Formula	Symmetry	System	Method	Remark	Result
otherwise H-covered 4H-SiC(0001) with bilayer steps	-	reaction F* + H* → HF(g) (recombinative desorption) at two neighbouring atoms of a step's edge (C-F and C-H), 2.62 nm² cell	rev-vdW-DF2//r2SCAN+rVV10	not checked against measurements; other bonds change too; the surface rearranged as it relaxed	E_rxn to fully separated products 2.73 eV
the reaction Ta((CH3)3CN)(NH2)* → Ta((CH3)3CN)* + NH2* on N-terminated ε-TaN(10-11)	-	-	optB88-vdW//rev-vdW-DF2	the same calculation in rev-vdW-DF2 missed its lab check	activation energy (Ea) relative to the adsorbed reactant state 0.95 eV
amorphous indium gallium zinc oxide (In:Ga:Zn = 2:1:3 in atomic ratio) with interstitial hydrogen	-	Δμ = 0 relative to ½H2, EF = CBM, sample 2 with 162 atoms	HSE06 hybrid DFT	a learned potential made the glass; the activation energy is too high, to judge by measurements	E_form,min + E_mig (long-range), charge +1 -0.06 eV
Ge (Fd-3m) doped with 0.781 at.% substitutional Tl (3.4×10²⁰ cm⁻³)	-	periodic array of neutral dopants, at the undoped r2SCAN lattice, no spin-orbit coupling, conduction band edge taken at L	LAK on r2SCAN geometries	the same calculation in HSE06 missed its lab check	calculated shift in bandgap energy from the undoped to the doped crystal (host-like band edges) -0.097 eV
amorphous Al2O3 surface bearing 7.2 OH groups per nm²	-	Mo(CO)6 adsorbed on a full inhibitor layer of ethanol (bound by EtOH + OH* → C2H5O* + H2O; 5.4 per nm²), less one molecule per cell,, surface cell area 1.11 nm²	optB88-vdW//r2SCAN+rVV10	not checked against measurements; one patch of a glass that a learned potential made; the slab has a lower form	energy change on adsorption of the intact molecule (negative if bound) -0.95 eV
calcium-doped tetragonal Hf0.5Zr0.5O2 (space group P42/nmc) with Ca on 3.12% of its cation sites and compensating vacancies on 1.56% of its O sites	-	epitaxially strained to the (111) plane of the polar phase at -3% biaxial strain, in its own lowest-energy orientation, single Zr16Hf15CaO63 SQS	r2SCAN meta-GGA	the same calculation in r2SCAN+rVV10 missed its lab check; the tetragonal cell is distorted, and is tetragonal only on average	average low-frequency dielectric constant at constant strain 21.6; clamped out-of-plane static dielectric constant, with the fourfold axis tilted about 55° from the normal 17.8; smallest eigenvalue of the static εr tensor at zero strain change 16.5; intermediate principal low-frequency dielectric constant at constant strain, ionic plus electronic 20.3; highest principal component of the static clamped-strain permittivity 28.1
NO adsorbed on Ni(111)	-	-	detailed balance with unit sticking on rev-vdW-DF2	this method missed its lab check on binding energies	base-10 logarithm of the desorption rate constant in s⁻¹ at 200 °C -10.9; base-10 logarithm of the desorption rate constant in s⁻¹ at 300 °C -6.1; base-10 logarithm of the desorption rate constant in s⁻¹ at 400 °C -2.7
SiI2N(C(CH3)(NCH3))(CH3)* → SiIN(C(CH3)(NCH3))(CH3)* + I* on the Ni/Si-terminated NiSi(111) surface	-	-	harmonic transition-state theory on r2SCAN+rVV10//rev-vdW-DF2	the same calculation in rev-vdW-DF2 missed its lab check on barriers	log10(kf/s⁻¹) at 200 °C 11.0; log10(kf/s⁻¹) at 300 °C 11.2; log10(kf/s⁻¹) at 400 °C 11.4; log10 of the backward rate constant in site⁻¹ s⁻¹ at 300 °C and unit coverages 6.0
amorphous phase of InGaZnO4 (270 K/ps quench)	-	Zn atom (bonded to 3 O; to 4 O without the defect; 2.39 Å from the defect) at an O vacancy holding one H (charge +1; as H on metal; the missing O was bonded to 1 In, 1 Ga and 2 Zn; nearest metals Ga at 1.9 Å, Zn at 2.4 Å, Zn at 2.5 Å, In at 2.8 Å and Ga at 3.3 Å)	LAK on r2SCAN geometries	such values missed their lab check; a learned potential made the glass	QCC C_Q for Zn-67 48.6 MHz
gaseous BMeCl	-	name: chloro(methyl)boron	ωB97X-D3(BJ)	-	Hirshfeld charge on B 0.10 e; Hirshfeld (stockholder) charge of the coordinated methyl group -0.03 e; Hirshfeld charge on Cl -0.06 e; Hirshfeld Nα − Nβ for the B atom 0.74; spin population on the CH₃ ligand from Hirshfeld analysis 0.12; Hirshfeld Nα − Nβ for the Cl atom 0.14
BCl3 on the (321) surface of molybdenum	-	-	detailed balance with unit sticking on r2SCAN+rVV10//rev-vdW-DF2	the same calculation in rev-vdW-DF2 missed its lab check on binding energies; some starts fell apart, so it may be short-lived	base-10 logarithm of the desorption rate constant in s⁻¹ at 200 °C -11.4; base-10 logarithm of the desorption rate constant in s⁻¹ at 300 °C -6.6; base-10 logarithm of the desorption rate constant in s⁻¹ at 400 °C -3.3
hexagonal Ti5Si3 (pentatitanium trisilicide)	P6_3/mcm	Al_Si, rich limits from the elemental reference phases or the onset of spontaneous vacancy formation, neglecting secondary compound phases	r2SCAN meta-GGA	not checked against measurements	heat of solution of bulk aluminum at the Ti-rich limit -0.80 eV; heat of solution of bulk aluminum at the Si-rich limit 1.37 eV